| Formula | Symmetry | System | Functional | Remark | Isotropic hyperfine parameter a for ¹¹B [MHz] | Axial part b of the boron-11 hyperfine tensor (where A∥ = a + 2b) [MHz] |
|---|---|---|---|---|---|---|
| h-boron nitride | P6_3/mmc | (V_{N} + H_{i}) complex, at the measured lattice, charge +1, spin 1/2, about Cs symmetry, nucleus: B with 1 H at 1.22 Å and 2 N at 1.42 Å, 2.77 Å from the atom with the most spin | HSE06 | this charge is never the stable one; in a test radical the isotropic part was over 25% off the all-electron value | 84.2 | 9.18 |
| 4H-carborundum | - | B_{C} defect, 4H polytype, charge 0, spin 1/2, on the quasi-cubic site of C, about C1 symmetry, nucleus: B with 4 Si at 1.92 to 1.99 Å, part of the defect and with the most spin | r2SCAN on HSE06 geometries | in a test radical the isotropic part was over 25% off the all-electron value | 28.8 | 21.5 |
| α-quartz silicon(IV) oxide | P3_221 | (B_{Si} + C_{Si}) complex, charge 0, spin 1/2, about C1 symmetry, nucleus: B with 3 O at 1.36 to 1.37 Å, part of the defect, 3.97 Å from the atom with the most spin | HSE06 | in a test radical the isotropic part was over 25% off the all-electron value | 0.00 | 0.37 |